{"compound": "GaInZnO4", "space_group": "R3m, No. 160", "system": "P on the Ga site, ordered host, 1×10²⁰ defects per cm³ in charge state +2, excluding free-carrier scattering", "method": "r²SCAN + T-matrix and Boltzmann transport", "remark": "this method missed its lab check on dopants that give free carriers; the defect's scattering is probably a little low; the real, disordered material conducts heat much less well", "average inverse relaxation time for phonon-defect scattering at 0.5 THz [ns⁻¹]": 0.016}
{"compound": "monoclinic Ga2O3", "system": "Bi on the Ga site, neutral defects on octahedrally coordinated Ga sites at 1×10²⁰ cm⁻³", "method": "PBEsol (partly with r²SCAN force constants) + T-matrix and Boltzmann transport", "remark": "the same calculation in r2SCAN missed its lab check", "average inverse relaxation time for phonon-defect scattering at 1.5 THz [ns⁻¹]": 150, "average inverse relaxation time for phonon-defect scattering at 2 THz [ns⁻¹]": 120, "average inverse relaxation time for phonon-defect scattering at 3 THz [ns⁻¹]": 110, "average inverse relaxation time for phonon-defect scattering at 4 THz [ns⁻¹]": 71, "average inverse relaxation time for phonon-defect scattering at 6 THz [ns⁻¹]": 79}
{"compound": "zinc blende GeSi", "system": "Au on the Ge site, ordered host, 1×10²⁰ defects per cm³ in charge state +1, excluding free-carrier scattering", "method": "r²SCAN + T-matrix and Boltzmann transport", "remark": "this method missed its lab check on dopants that give free carriers; rough, as its electronic state depends on the k-points; the real, disordered material conducts heat much less well", "average inverse relaxation time for phonon-defect scattering at 0.5 THz [ns⁻¹]": 1.3, "average inverse relaxation time for phonon-defect scattering at 1 THz [ns⁻¹]": 130, "average inverse relaxation time for phonon-defect scattering at 1.5 THz [ns⁻¹]": 190, "average inverse relaxation time for phonon-defect scattering at 2 THz [ns⁻¹]": 220, "average inverse relaxation time for phonon-defect scattering at 3 THz [ns⁻¹]": 110, "average inverse relaxation time for phonon-defect scattering at 4 THz [ns⁻¹]": 96}
{"compound": "monoclinic ZrO2", "space_group": "P21/c, No. 14", "system": "Zn on the Zr site, q = -2, n_def = 1 × 10²⁰ cm⁻³, no scattering by free carriers", "method": "HSE06 (partly with r²SCAN force constants) + T-matrix and Boltzmann transport", "remark": "the same calculation in r2SCAN missed its lab check on dopants that give free carriers; the defect's scattering is probably a little low; the host's anharmonic force constants fit less well than usual", "average inverse relaxation time for phonon-defect scattering at 4 THz [ns⁻¹]": 110}
{"compound": "wurtzite GaN", "space_group": "P63mc, No. 186", "system": "Mn on the Ga site, defect charge +2, spin moment 2 μ_B, concentration 1·10²⁰ cm⁻³, neglecting scattering by free electrons and holes", "method": "PBEsol (partly with r²SCAN force constants) + T-matrix and Boltzmann transport", "remark": "the same calculation in r2SCAN missed its lab check on dopants that give free carriers; the defect's scattering is probably a little low; leaves out scattering by the defect's spin or reorientation; the change in the bonds probably reaches beyond the atoms calculated; from a small supercell, whose images affect the defect strongly", "average inverse relaxation time for phonon-defect scattering at 1 THz [ns⁻¹]": 0.019, "average inverse relaxation time for phonon-defect scattering at 1.5 THz [ns⁻¹]": 0.11, "average inverse relaxation time for phonon-defect scattering at 2 THz [ns⁻¹]": 0.43, "average inverse relaxation time for phonon-defect scattering at 3 THz [ns⁻¹]": 3.1, "average inverse relaxation time for phonon-defect scattering at 4 THz [ns⁻¹]": 19, "average inverse relaxation time for phonon-defect scattering at 6 THz [ns⁻¹]": 58}
{"compound": "B4 ZnO", "system": "N on the O site, defect charge +1, spin moment 2 μ_B, concentration 1·10²⁰ cm⁻³, neglecting scattering by free electrons and holes", "method": "r²SCAN + T-matrix and Boltzmann transport", "remark": "this method missed its lab check on dopants that give free carriers; the defect's scattering is probably a little low; leaves out scattering by the defect's spin or reorientation; sensitive to a small gap between the defect's levels", "average inverse relaxation time for phonon-defect scattering at 1.5 THz [ns⁻¹]": 10, "average inverse relaxation time for phonon-defect scattering at 2 THz [ns⁻¹]": 40, "average inverse relaxation time for phonon-defect scattering at 3 THz [ns⁻¹]": 39, "average inverse relaxation time for phonon-defect scattering at 4 THz [ns⁻¹]": 29}
{"compound": "zinc blende AlSb", "system": "H at an interstitial site, q = +1, n_def = 1 × 10²⁰ cm⁻³, no scattering by free carriers", "method": "PBEsol (partly with r²SCAN force constants) + T-matrix and Boltzmann transport", "remark": "the same calculation in r2SCAN missed its lab check on dopants that give free carriers; the defect's scattering is probably a little low; rough, as an atom is too loosely held to be harmonic", "average inverse relaxation time for phonon-defect scattering at 0.5 THz [ns⁻¹]": 0.078, "average inverse relaxation time for phonon-defect scattering at 1 THz [ns⁻¹]": 4.0, "average inverse relaxation time for phonon-defect scattering at 1.5 THz [ns⁻¹]": 53, "average inverse relaxation time for phonon-defect scattering at 2 THz [ns⁻¹]": 31, "average inverse relaxation time for phonon-defect scattering at 3 THz [ns⁻¹]": 8.4}
{"compound": "C", "space_group": "Fd-3m, No. 227", "system": "Na at an interstitial site, q = -1, n_def = 1 × 10²⁰ cm⁻³, no scattering by free carriers", "method": "HSE06 (partly with r²SCAN force constants) + T-matrix and Boltzmann transport", "remark": "the same calculation in r2SCAN missed its lab check on dopants that give free carriers; from a small supercell, whose images affect the defect strongly", "average inverse relaxation time for phonon-defect scattering at 4 THz [ns⁻¹]": 1.4, "average inverse relaxation time for phonon-defect scattering at 6 THz [ns⁻¹]": 13, "average inverse relaxation time for phonon-defect scattering at 8 THz [ns⁻¹]": 170, "average inverse relaxation time for phonon-defect scattering at 12 THz [ns⁻¹]": 190, "average inverse relaxation time for phonon-defect scattering at 16 THz [ns⁻¹]": 170, "average inverse relaxation time for phonon-defect scattering at 24 THz [ns⁻¹]": 200}
{"compound": "zinc blende ZnTe", "system": "Sn on the Zn site, neutral, off-site Sn, vacancy–interstitial-like, defect concentration 1×10²⁰ cm⁻³", "method": "r²SCAN + T-matrix and Boltzmann transport", "remark": "this method missed its lab check", "average inverse relaxation time for phonon-defect scattering at 0.5 THz [ns⁻¹]": 0.43, "average inverse relaxation time for phonon-defect scattering at 1 THz [ns⁻¹]": 22, "average inverse relaxation time for phonon-defect scattering at 1.5 THz [ns⁻¹]": 79, "average inverse relaxation time for phonon-defect scattering at 2 THz [ns⁻¹]": 67}